DFT results

When cubic MnIrCoAl (space group F-43m, #216) is calculated with r2SCAN, the elastic Debye temperature is 452.9 K.
We ran LDA+U+SOC on a (0001)-oriented surface of 1T-Li2NiO2 (9.9 Å film) and found that its electron affinity is 1.24 eV.
We ran r²SCAN+D3(BJ)-ATM on orthorhombic SnGe3 (space group Pmm2, #25) and found that its volume is 25.5 Å³/atom.
We ran vdW-DF2 on neutral Cu in an interstitial position (Cu_i) in monoclinic BaCO3 (40-atom cell, from the pure elements) (remark: doubtful: it includes the strain energy of another functional's geometry) and found that its formation energy is 4.11 eV.